First-principles data

Ca3InN [Pm-3m] by rev-vdW-DF2 (remark: without LO-TO splitting) -> ω_max(Γ) 281 1/cm